Simulation summary

formula  symmetry  case  method  result
hafnium(IV) carbide  P6_3mc  -  GGA-PBE  theoretical E_LUMO − E_HOMO 0.000 eV
InScN2  P4/mmm  (110) facet, 9.1 Å thick film  GGA-PBEsol  surface energy per unit area 1.04 J m-2
cadmium monoxide  F-43m  (110) facet, 5.4 Å thick film  GGA-PBEsol  ionization energy 5.63 eV
LiNbO2  P63/mmc  -  GGA-PBEsol  theoretical band gap 1.67 eV
CuNaSe  P4/nmm  neutral Cu vacancy (V_Cu), 24-atom host supercell, chemical potentials taken from the elemental phases  GGA-PBEsol  ΔE_f -0.07 eV
CoFe2Mn2  C2/m  (110) facet, 11.1 Å thick film  GGA-PBEsol  work function 4.44 eV
tungsten(IV) sulfide  -  neutral S vacancy (V_S) in a sheet, 36-atom supercell  HSE06@PBE  theoretical largest gap near E_F 1.871 eV; theoretical E_LUMO − E_HOMO 1.871 eV
Si2GeSn  R3m  (11-20) facet, 8.2-Å-thick slab passivated with hydrogen  HSE  electron affinity 3.23 eV